Calculated properties

We ran PET-OMat-S (machine-learned potential) on a neutral Ga vacancy defect (next to 1 P and 3 Sb) in ordered GaP<sub>0.5</sub>Sb<sub>0.5</sub> [#156] (36-atom cell, from the pure elements) and found that its formation energy E<sub>f</sub> is 1.51 eV.